Calculated properties

Crystal & Space group & Method & Phonon ω$_{min}$ (r2SCAN, negative if imaginary, else 0) [cm⁻¹] \\
\hline
layered LiTiO$_2$ & R$\bar{3}$m, No. 166 & r2SCAN, harmonic & -327 \\